{"compound": "Mg3Bi", "space_group": "I4/mmm", "system": "no spin", "method": "r²SCAN+rVV10", "formation enthalpy [eV/atom]": -0.09}
{"compound": "Heusler Rh2MnSn", "space_group": "Fm-3m", "method": "DFT (r2SCAN)", "formation enthalpy [eV/atom]": -0.60}
{"compound": "PdHfSe3", "space_group": "P-3m1", "system": "no spin", "method": "r²SCAN+rVV10", "formation enthalpy [eV/atom]": -0.94}
{"compound": "HfRu3", "space_group": "Pm-3m", "method": "DFT (r2SCAN)", "formation enthalpy [eV/atom]": -0.20}
{"compound": "NiFe2O4", "space_group": "C2/m", "method": "r²SCAN+U", "formation enthalpy [eV/atom]": -1.57, "expt.": "NiFe2O4 (Fd-3m): formation enthalpy = -1081.1 kJ/mol"}
{"compound": "CuBO3", "space_group": "R-3c", "method": "DFT (r2SCAN)", "formation enthalpy [eV/atom]": -1.53}
{"compound": "BaZrNbSe5", "space_group": "P-1", "method": "r²SCAN+rVV10", "formation enthalpy [eV/atom]": -1.54}
{"compound": "Ti2Mo3Al5", "space_group": "P21/m", "method": "DFT (r2SCAN)", "formation enthalpy [eV/atom]": -0.35}